First-principles data

formula & space group & functional & volume [Å³ per atom] \\
\hline
Na2HoScO4 & P2/m & optB86b-vdW & 13 \\